C (Fd-3m), interstitial C next to interstitial H, charge 0, spin 1/2, about Cs symmetry, nucleus: C with 4 C at 1.50 to 1.56 Å, 2.21 Å from the atom with the most spin, mean of 2 alike | hybrid DFT (HSE06) | principal ¹³C hyperfine value (smallest in size): 36.1 MHz | principal ¹³C hyperfine value (middle in size): 36.9 MHz | principal ¹³C hyperfine value (largest in size): 47.4 MHz | core-polarization part of the isotropic ¹³C hyperfine coupling: -2.47 MHz
3C-SiC, F(C), 3C polytype, charge +2, spin 1/2, about C3v symmetry, nucleus: C with 4 Si at 1.88 to 1.89 Å, 6.56 Å from the atom with the most spin, mean of 3 alike | hybrid DFT (HSE06) (remark: probably depends on the cell's size) | principal ¹³C hyperfine value (smallest in size): 10.3 MHz | principal ¹³C hyperfine value (middle in size): 10.3 MHz | principal ¹³C hyperfine value (largest in size): 10.4 MHz | core-polarization part of the isotropic ¹³C hyperfine coupling: 0.28 MHz